* Tl2AuTaSe4 [C2, No. 5], start: r²SCAN: G0W0 from r²SCAN lowest direct E_g^QP (G0W0 from r2SCAN) 2.41 eV, lowest direct bandgap relative to the fundamental bandgap (one-shot GW from r2SCAN) 0.56 eV